DFT results

- monoclinic ZrO2 [P21/c], N on O's site next to Ti on Zr's site, charge 0, spin 1/2, on the O site with 3 Zr at a mean 2.09 Å, about C1 symmetry, nucleus: O with 3 Zr at 2.03 to 2.18 Å, 2.82 Å from the atom with the most spin: HSE (remark: this charge is never the stable one; the sign means little, as η is near 1) quadrupole coupling eQVzz/h of ¹⁷O -0.77 MHz, field-gradient asymmetry η 0.96
- amorphous In-Zn oxide (In:Zn = 1:1), O atom (bonded to 2 In and 2 Zn; 3.49 Å from the defect) at an O vacancy (charge 0; the missing O was bonded to 1 In and 3 Zn; nearest metals In at 1.5 Å, Zn at 1.9 Å, Zn at 2.2 Å, Zn at 2.9 Å and Zn at 3.3 Å): LAK on r2SCAN geometries (remark: such values missed their lab check; a learned potential made the glass) quadrupole coupling C_Q of ¹⁷O -3.39 MHz
- isolated slab with 6 metal-atom layers built from bulk ferroelectric Pca21 ZrO₂ in the (010) orientation, c-axis polarization, clean 2×1 cell, 2 substitutional La on Zr and 1 O vacancy per 54 Å² cell, dopants at mid-thickness: one-shot HSE06 on r2SCAN+rVV10 orbitals and geometries (remark: not checked against measurements; the doped film is only metastable) solution energy (taking up hexagonal La2O3 and giving off monoclinic ZrO2) -0.039 eV per La
- PbZr₀.₅Ti₀.₅O₃(001) thin-film capacitor (polar tetragonal P4mm phase) with Rh-terminated RhAl(001) electrodes at zero bias (short circuit), 17 cation planes thick, ending in (Zr,Ti)O2, ordered alloy, CsCl-type RhAl strained to fit the film, abrupt single-domain model: r2SCAN+rVV10 (remark: not checked against measurements; the electrode is strained by up to 5.2%; carriers spilled into the film in r2SCAN+rVV10, so barriers and fields reflect a pinned band edge, not the interface) out-of-plane zero-field polarization of the structure in the film's middle 74.2 μC/cm², electric displacement field in the film's middle 71.8 μC/cm²
- zinc-blende SiGe, complex of a substitutional phosphorus impurity at the germanium site and a vacant silicon site, alloy with ordered site occupancy, spin-only moment 1 μ_B at charge state 0, 2 μ_B at charge state -1: r²SCAN (remark: the spin is unsure) mass-weighted displacement ΔQ between the charge states (0/-1) 3.06 amu^½ Å, largest displacement of an atom between the charge states (0/-1) 0.19 Å
- tetragonal SrTiO₃, substitutional ruthenium impurity at the titanium site, charge -1, spin 1/2, about C4h symmetry, nucleus: O with 2 Ti at 1.93 to 1.99 Å and 2 Sr at 2.67 to 2.68 Å, 4.47 Å from the atom with the most spin, mean of 4 alike: HSE (remark: some of the distortion may be the host's own) isotropic ¹⁷O hyperfine coupling a -0.48 MHz, axial ¹⁷O hyperfine coupling b (A∥ = a + 2b) -0.56 MHz, quadrupole coupling eQVzz/h of ¹⁷O -1.16 MHz, field-gradient asymmetry η 0.13, net spin on the atom (in its Voronoi cell) 0.003 electrons, net p spin on the atom (in its PAW sphere) 0.002 electrons
- adsorbed AlHCl₂ on Al-terminated NiAl(100): r2SCAN+rVV10//rev-vdW-DF2 (remark: the same calculation in rev-vdW-DF2 missed its lab check) adsorption energy (negative if bound) -2.77 eV, formation energy (against Al(s), HCl(g) and H2(g)) -4.45 eV
- In-Ga-Zn oxide (amorphous, 10:1:1 metal atomic ratio), O atom (bonded to 3 In and 1 Zn; 2.43 Å from the defect) at interstitial H (charge -1; as a hydroxyl; nearest metals In at 2.3 Å, Zn at 2.4 Å, In at 2.5 Å, In at 2.7 Å and In at 2.9 Å): LAK on r2SCAN geometries (remark: such values missed their lab check; a learned potential made the glass; it may ionize in a larger cell; metals trap two of the electrons, and in HSE06 such forms are almost never as stable as charge +1; includes a lasting rearrangement of the glass) quadrupole coupling C_Q of ¹⁷O 2.71 MHz
- inward hopping of N at the Ir (100) facet, N areal density 1.7 nm⁻², from the energetically preferred site in the top 2.15 Å to that 2.15–4.3 Å below the surface: RPBE on rescaled rev-vdW-DF2 geometries (remark: not checked against measurements; the real surface reconstructs, unlike this one; the saddle leads to a state with a displaced host atom; not the effective barrier, as the route passes a lower minimum that would trap the atom) energy of the saddle point relative to the starting site (without zero-point energy) 2.19 eV
- amorphous InGaZnO4 of low density (4.75 g/cm³), O atom (of a hydroxyl; neighbours Ga at 1.91 Å (which has 4 O), Zn at 1.93 Å (3 O); H at 0.994 Å; 0.99 Å from the defect) at two interstitial H from a split H2 (charge 0; as one H on metal and a hydroxyl; the metals nearest to either H are Zn at 1.6 Å, Ga at 2.5 Å, Zn at 2.5 Å, Ga at 3.2 Å and In at 3.7 Å): LAK on r2SCAN geometries (remark: such values missed their lab check; a learned potential made the glass) quadrupole coupling C_Q of ¹⁷O 5.89 MHz, field-gradient asymmetry η 0.77
- MgZnO2 (Pmc21) with In on 3.12% of the Mg sites (6.6×10²⁰ cm⁻³), ordered alloy, periodic array of neutral dopants, at the undoped r2SCAN lattice, no spin-orbit coupling: TASK on r2SCAN geometries (remark: not checked against measurements) Fermi level above the conduction band edge (undoped host with as many electrons in rigid bands) 0.687 eV, density of states at the Fermi level (undoped host with as many electrons in rigid bands) 1.6e+21 per eV per cm³
- reduction [Ni(NH₃)₅(H₂O)]³⁺ + e⁻ = [Ni(NH₃)₅(H₂O)]²⁺ in aqueous solution: PBE0-D3(BJ)/SMD//B3LYP-D4 with 12 explicit outer waters (remark: the method's mean absolute error on like measurements is 0.19 V) standard reduction potential vs SHE 1.63 V
- amorphous Si₃N₄ slab terminated by NH₂ (4.3 nm⁻²) and NH (4.3 nm⁻²), C atom (in a molecule with no bond to the surface; bonded to 2 H, O and C) of intact adsorbed EtOH, coverage 0.86 × 10¹⁴ cm⁻²: r2SCAN ΔSCF on r2SCAN+rVV10 geometries (remark: its lab check passed, but had no case like this; one small patch, and a learned potential made the glass; the surface is metastable, as it has a lower form) core-level C 1s binding energy (from the vacuum level of the adsorbate-free surface, calibrated to one measured line) 290.84 eV
- isolated Ni adatom on strained Ti(0001) (in-plane εxx = εyy = −1.5%): transition-state theory on PBEsol (remark: not checked against measurements; the program warned about an electronic state) rate per path of hopping in the easiest direction (25 °C) 1.7e+09 s⁻¹, rate per path of hopping in the easiest direction (100 °C) 7.6e+09 s⁻¹, rate per path of hopping in the easiest direction (250 °C) 4.2e+10 s⁻¹, rate per path of hopping in the easiest direction (400 °C) 1.1e+11 s⁻¹
- [As(C₃H₃O₄)₂(OH)₄]⁻ dissolved in water, octahedral, singlet, ligand bound by 2 carboxyl O, protonated at carboxyl O ×2; ligand, in any protonation state: malonate: ωB97M-V/SMD//B3LYP-D4 with no outer waters HOMO energy -10.404 eV, LUMO energy (may be a diffuse state) 0.631 eV, continuum solvation energy -311.2 kJ/mol, dipole moment (about the center of mass) 17.01 D
- w-AlN, substitutional strontium impurity at the aluminum site, q = +2, S = 3/2, approximate Cs symmetry: PBEsol on HSE06 geometries (remark: the ground state is unsure) net spin on all the Al atoms 0.05 electrons, net spin on all the N atoms 2.80 electrons, net spin on all the Sr atoms 0.15 electrons
- In₂O₃ (amorphous), O atom (bonded to 3 In at 2.07 to 2.11 Å), quenched, defect-free, sample ID 5: LAK on r2SCAN geometries (remark: such values missed their lab check; a learned potential made the glass) quadrupole coupling C_Q of ¹⁷O 5.67 MHz
- wurtzite GaN, complex of a substitutional beryllium impurity at the gallium site and a substitutional calcium impurity at the gallium site, charge -1, spin 1/2, about C1 symmetry, nucleus: N with 1 Be at 1.80 Å, 2 Ga at 1.96 to 1.98 Å and 1 Ca at 2.25 Å, with the most spin: HSE net p spin on the atom (in its PAW sphere) 0.517 electrons
- Mn/NiSi(010) (single adatom, clean surface, Pnma setting with b shortest): transition-state theory on rev-vdW-DF2 with r2SCAN+rVV10's prefactor (remark: the same calculation in r2SCAN+rVV10 missed its lab check on barriers; probably depends on the cell's size; the thin slab distorts; the surface is metastable, as it has a lower form) rate per path of hopping in the second easiest direction (25 °C) 9.8e-12 s⁻¹, rate per path of hopping in the second easiest direction (100 °C) 5.8e-07 s⁻¹, rate per path of hopping in the second easiest direction (250 °C) 0.16 s⁻¹, rate per path of hopping in the second easiest direction (400 °C) 170 s⁻¹
- Ga-Zn-O in the amorphous phase (Ga:Zn at. ratio 1:5), O atom (bonded to 1 Ga and 3 Zn; 3.72 Å from the defect) at interstitial H (charge -1; as a hydroxyl; nearest metals Zn at 2.5 Å, Zn at 2.5 Å, Zn at 3.3 Å, Zn at 3.4 Å and Zn at 3.6 Å): HSE06 on r2SCAN geometries (remark: such values missed their lab check; a learned potential made the glass; it may ionize in a larger cell; metals trap two of the electrons, and in HSE06 such forms are almost never as stable as charge +1) quadrupole coupling C_Q of ¹⁷O 2.18 MHz
- α-cristobalite SiO2(101) with 4.9 single silanols per nm², band of the Si-O stretch of OH bonded to Si (the lower in wavenumber of 2 such; one mode per cell) at the reacting site after the step O-SiMe3* + SiH(NMe2)3 → O-SiH(NMe2)2* + SiMe3(NMe2) (earlier: SiMe3(NMe2) binds at O-H and loses NMe2 as HNMe2), 1.6 nm² cell: GGA-PBEsol (remark: not checked against measurements; the product may have lower forms; rough, from few k-points) infrared intensity (per cell, summed over both in-plane directions) 170 km/mol
- [Ba(C₃H₃O₄)(H₂O)₈]⁺(aq), capped square antiprismatic, singlet, ligand bound by 1 carboxyl O, protonated at carboxyl O; ligand, in any protonation state: malonate: B3LYP-D4/C-PCM with no outer waters bond length from Ba to the ligand's carboxyl O 2.787 Å, shortest bond length from Ba to water 2.828 Å, longest bond length from Ba to water 2.941 Å
- Co(0001) (clean surface), C atom (in C6H6N; bonded to H and 2 C, and to 2 Co of the surface) of the adsorbed product of the step aniline → NHPh* + H* (aniline dissociates at a bond to H), coverage 1.19 × 10¹⁴ cm⁻²: RPBE ΔSCF on r2SCAN+rVV10 geometries (remark: not checked against measurements; the product may have lower forms) core-level C 1s binding-energy shift (relative to C bonded to H and 2 C in gaseous aniline, C-C 1.39 to 1.40 Å, after adding the adsorbate-free surface's work function) -0.35 eV
- gas-phase ligand exchange W((CH3)3CN)2(N(CH3)2)2 + BH3 → WH((CH3)3CN)2(N(CH3)2) + BH2N(CH3)2: r2SCAN-D4//ωB97X-D3(BJ) (remark: not checked against measurements) reaction enthalpy at 298 K -102.6 kJ/mol
- diamond cubic Si [Fd-3m], complex of a gallium substitutional and manganese at an interstitial site, charge 0, spin 2, about Cs symmetry, nucleus: Si with 4 Si at 2.36 to 2.42 Å and 1 Mn at 2.74 Å, 2.74 Å from the atom with the most spin: DD-PBE0 on HSE06 geometries (remark: the isotropic part lacks core polarization) isotropic ²⁹Si hyperfine coupling a -3.47 MHz, axial ²⁹Si hyperfine coupling b (A∥ = a + 2b) -1.66 MHz
- AlH(CH₃)₂* → AlH(CH₃)* + CH₃* on Al-terminated θ-CuAl₂(001) with 6.8 preadsorbed I atoms per nm², 1.46 nm² surface supercell: rev-vdW-DF2 (remark: this method missed its lab check on clean surfaces' barriers; the surface itself rearranges; an adsorbed state may be short-lived) activation barrier from the adsorbed reactant 0.96 eV
- O3 W1 [P2₁/c], substitutional molybdenum impurity at the tungsten site: DD-RSH-CAM (remark: this charge state isn't settled) distance from the Mo atom to its nearest neighbour, O (charge +2) 1.71 Å, displacement of the Mo atom from the lattice site (charge +2) 0.44 Å
- decomposition of RuCl₄* to RuCl₃* + Cl* over aluminum-terminated RuAl(100) with preadsorbed hydrogen (16.7 atoms/nm²), 1.07 nm² surface supercell: harmonic transition-state theory on r2SCAN+rVV10//rev-vdW-DF2 (remark: the same calculation in rev-vdW-DF2 missed its lab check on clean surfaces' barriers; the layer rearranges into a higher form than its reference, and a lower one may exist; it may split as it lands; may be too fast, as any rise to the separated fragments isn't counted; may be bound too weakly, as this method favours another spin) log10 of the forward rate constant in s⁻¹ (200 °C) 2.9, log10 of the forward rate constant in s⁻¹ (300 °C) 4.7, log10 of the forward rate constant in s⁻¹ (400 °C) 5.9
- antiparallel-stacked AlTe bilayer (GaSe structure) in AbbA/BaaB stacking, stacking listed bottom to top, anions in uppercase: DFT-LDA (remark: not checked against measurements) valence band maximum relative to the vacuum above -5.182 eV, conduction band minimum relative to the vacuum above -3.978 eV
- amorphous Ga-Zn oxide (Ga:Zn = 5:1), Ga atom (neighbours O at 1.82, 1.83, 1.86 and 1.88 Å; nearest metal Ga at 2.82 Å; 1.96 Å from the defect) at an O vacancy (charge +2; the missing O was bonded to 3 Ga; nearest metals Ga at 2.0 Å, Ga at 2.1 Å, Ga at 2.7 Å, Ga at 2.7 Å and Zn at 3.2 Å): LAK on r2SCAN geometries (remark: such values missed their lab check; a learned potential made the glass) quadrupole coupling C_Q of ⁷¹Ga -20.5 MHz, field-gradient asymmetry η 0.77
- In-Ga-O in the amorphous phase (In:Ga at. ratio 3:1), O atom (bonded to 4 In at 2.06 to 2.24 Å), quenched, defect-free, sample ID 7: LAK on r2SCAN geometries (remark: such values missed their lab check; a learned potential made the glass) quadrupole coupling C_Q of ¹⁷O -1.98 MHz
- wurtzite GaN doped with 4.17% Fe on the cation sites, zero stress, one Ga₄₆Fe₂N₄₈ special quasirandom structure (SQS): HSE (remark: not checked against measurements) lattice constant a 3.187 Å, lattice constant c 5.179 Å